Calculated properties

[r²SCANh] ordered Ba0.5Ca0.5O (space group No. 166): calculated bandgap = 3.72 eV